Calculated properties

r2SCAN gives the (Sc_{Al} + Hf_{Al}) complex in AlN (in the q = +1 charge state) a N Bader charge (one atom, 3.5 Å from the defect center) of -2.19 e, an Al Bader charge (one atom, 3.7 Å from the defect center) of 2.40 e, an Al Bader charge (one atom, 4.1 Å from the defect center) of 2.40 e, a N Bader charge (one atom, 4.2 Å from the defect center) of -2.39 e, an average partial charge from Bader analysis of 2 aluminum atoms 4.4 Å away from the defect center of 2.40 e and an Al Bader charge (one atom, 6.1 Å from the defect center) of 2.40 e.

r2SCAN+rVV10 gives polar o-HfO₂ with 6.25% of the cations replaced by Pr and 1.56% of the O sites left vacant as compensation (fully relaxed, one Hf₃₀Pr₂O₆₃ SQS, uniform shift-across (SA) switching path through Pbcm, O passing through the cation planes) an average anion displacement relative to the cations of 0.694 Å and an effective charge per anion over the polarization reversal path of -2.04 e.